Calculated properties

[r2SCAN+rVV10] C7H10CuN2O6 (space group No. 2): N 2p electron count per atom (filled states) = 4.1, barycentre of the filled part of the N 2p band referenced to the valence band edge E_v = -5.86 eV, H 1s electron count per atom (filled states) = 0.5, barycentre of the filled part of the H 1s band referenced to the valence band edge E_v = -6.47 eV, Cu 3d electron count per atom (filled states) = 9.3, barycentre of the filled part of the Cu 3d band referenced to the valence band edge E_v = -2.01 eV
[r²SCAN] Y2CoCuGe4 (space group Amm2): Ge 4s electron count per atom (filled states) = 1.4, barycentre of the filled part of the Ge 4s band referenced to the Fermi energy = -9.13 eV, Ge 4p electron count per atom (filled states) = 3.0, barycentre of the filled part of the Ge 4p band referenced to the Fermi energy = -3.55 eV
[r2SCAN+rVV10] K5PaS5 (space group C2/m): K 3p electron count per atom (filled states) = 6.0, barycentre of the filled part of the K 3p band referenced to the valence band edge E_v = -12.83 eV, Pa 6d electron count per atom (filled states) = 2.7, Pa 5f electron count per atom (filled states) = 1.7, barycentre of the filled part of the Pa 5f band referenced to the valence band edge E_v = -0.69 eV, S 3p electron count per atom (filled states) = 4.9
[r2SCAN+rVV10] Cs2HgCd2Se4 (space group No. 12): Cs 5p electron count per atom (filled states) = 6.0, barycentre of the filled part of the Cs 5p band referenced to the valence band edge E_v = -8.58 eV, Hg 5d electron count per atom (filled states) = 10, barycentre of the filled part of the Hg 5d band referenced to the valence band edge E_v = -6.56 eV, Cd 4d electron count per atom (filled states) = 10, barycentre of the filled part of the Cd 4d band referenced to the valence band edge E_v = -8.23 eV
[r²SCAN] MgAgP (space group No. 194): Ag 4d electron count per atom (filled states) = 9.8, barycentre of the filled part of the Ag 4d band referenced to the Fermi energy = -6.20 eV, P 3p electron count per atom (filled states) = 4.6, barycentre of the filled part of the P 3p band referenced to the Fermi energy = -3.91 eV
[r2SCAN+U] PbLaCoSbO6 (space group No. 7): La 4f electron count per atom (filled states) = 0.2, barycentre of the filled part of the La 4f band referenced to the valence band edge E_v = -2.44 eV, Co 3d electron count per atom (filled states) = 7.2, barycentre of the filled part of the Co 3d band referenced to the valence band edge E_v = -2.76 eV, Sb 5s electron count per atom (filled states) = 0.7, barycentre of the filled part of the Sb 5s band referenced to the valence band edge E_v = -8.57 eV
[r2SCAN+rVV10] LaAsOSe2 (space group No. 129): As 4p electron count per atom (filled states) = 2.4, barycentre of the filled part of the As 4p band referenced to the valence band edge E_v = -3.47 eV, O 2p electron count per atom (filled states) = 4.6, barycentre of the filled part of the O 2p band referenced to the valence band edge E_v = -2.75 eV, Se 4p electron count per atom (filled states) = 4.4, barycentre of the filled part of the Se 4p band referenced to the valence band edge E_v = -2.10 eV
[r²SCAN] CaHfSi2O7 (space group No. 5): Hf 5d electron count per atom (filled states) = 1.7, barycentre of the filled part of the Hf 5d band referenced to the valence band edge E_v = -3.25 eV, Si 3p electron count per atom (filled states) = 0.9, barycentre of the filled part of the Si 3p band referenced to the valence band edge E_v = -3.99 eV, O 2p electron count per atom (filled states) = 5.1, barycentre of the filled part of the O 2p band referenced to the valence band edge E_v = -2.30 eV
[r²SCAN] SrNiPdAs2 (space group No. 119): Ni 3d electron count per atom (filled states) = 9.0, barycentre of the filled part of the Ni 3d band referenced to the Fermi energy = -1.62 eV, Pd 4d electron count per atom (filled states) = 9.3, barycentre of the filled part of the Pd 4d band referenced to the Fermi energy = -3.67 eV, As 4s electron count per atom (filled states) = 1.7, barycentre of the filled part of the As 4s band referenced to the Fermi energy = -11.68 eV
[r²SCAN] Cs3IO5 (space group Cmcm): Cs 5p electron count per atom (filled states) = 5.9, barycentre of the filled part of the Cs 5p band referenced to the valence band edge E_v = -7.00 eV, I 5p electron count per atom (filled states) = 1.6, barycentre of the filled part of the I 5p band referenced to the valence band edge E_v = -5.34 eV, O 2p electron count per atom (filled states) = 5.1, barycentre of the filled part of the O 2p band referenced to the valence band edge E_v = -1.96 eV
[r2SCAN+rVV10] Hg2SeO2F2 (space group No. 13): Hg 5d electron count per atom (filled states) = 9.9, barycentre of the filled part of the Hg 5d band referenced to the valence band edge E_v = -4.71 eV, Se 4p electron count per atom (filled states) = 2.0, barycentre of the filled part of the Se 4p band referenced to the valence band edge E_v = -4.90 eV, O 2p electron count per atom (filled states) = 4.9, barycentre of the filled part of the O 2p band referenced to the valence band edge E_v = -2.54 eV
[r2SCAN+rVV10] ZnInGaTe2S2 (space group No. 5): S 3p electron count per atom (filled states) = 4.8, barycentre of the filled part of the S 3p band referenced to the valence band edge E_v = -3.04 eV